DFT results

* Cl8 Co2 Rb3 (space group R-3m): r2SCAN+U+rVV10 electrons per atom (filled shells, Rb 4p) 6.0, band centre from the Fermi level (filled shells, Rb 4p) -9.16 eV, electrons per atom (filled shells, Co 3d) 7.1, band centre from the Fermi level (filled shells, Co 3d) -3.73 eV, electrons per atom (filled shells, Cl 3p) 5.6, band centre from the Fermi level (filled shells, Cl 3p) -1.88 eV
* C14H12N4O4 (space group Pc): r2SCAN+rVV10 electrons per atom (filled shells, C 2p) 2.7, band centre from the valence band top (filled shells, C 2p) -4.66 eV, electrons per atom (filled shells, H 1s) 0.6, band centre from the valence band top (filled shells, H 1s) -6.02 eV, electrons per atom (filled shells, O 2p) 4.5, band centre from the valence band top (filled shells, O 2p) -3.27 eV
* MgCo3In2 (space group P4/mmm): DFT (r2SCAN) electrons per atom (filled shells, Co 3d) 7.9, band centre from the Fermi level (filled shells, Co 3d) -1.90 eV, electrons per atom (filled shells, In 5s) 1.1, band centre from the Fermi level (filled shells, In 5s) -6.49 eV, electrons per atom (filled shells, In 5p) 2.6, band centre from the Fermi level (filled shells, In 5p) -3.77 eV
* C2 Cr1 Y1 (space group P63/mmc): DFT (r2SCAN) electrons per atom (filled shells, Y 4d) 2.0, band centre from the Fermi level (filled shells, Y 4d) -3.53 eV, electrons per atom (filled shells, Cr 3d) 4.9, band centre from the Fermi level (filled shells, Cr 3d) -2.57 eV, electrons per atom (filled shells, C 2p) 3.3, band centre from the Fermi level (filled shells, C 2p) -4.85 eV